Calculated properties

Formula; Case; Functional; Remark; Result
Pmn21-HfO2 (polar orthorhombic) as a freestanding (011) slab 5 cation layers thick; indexed on a 3.4 × 5.1 × 3.8 Å cell, with 2 H2O taken up on each face per 43 Å² cell, faces named by its polarization as cut; r²SCAN+rVV10; "not checked against measurements; the film left that phase as it relaxed, and what it became depends on the search"; "average nearest-neighbour bond length in cation plane 1 starting from the polarisation's positive face 2.127 Å; average nearest-neighbour bond length in cation plane 2 starting from the polarisation's positive face 2.121 Å; average nearest-neighbour bond length in cation plane 3 starting from the polarisation's positive face 2.120 Å; average nearest-neighbour bond length in cation plane 4 starting from the polarisation's positive face 2.122 Å; average nearest-neighbour bond length in cation plane 5 starting from the polarisation's positive face 2.125 Å"
freestanding ZrO2 membrane with (101) faces and 4 cation layers, derived from the polar oIII polymorph (Pca2_1); polar axis c, bare; r²SCAN+rVV10; not checked against measurements; "average nearest-neighbour bond length in cation plane 1 starting from the polarisation's positive face 2.073 Å; average nearest-neighbour bond length in cation plane 2 starting from the polarisation's positive face 2.138 Å; average nearest-neighbour bond length in cation plane 3 starting from the polarisation's positive face 2.126 Å; average nearest-neighbour bond length in cation plane 4 starting from the polarisation's positive face 2.067 Å"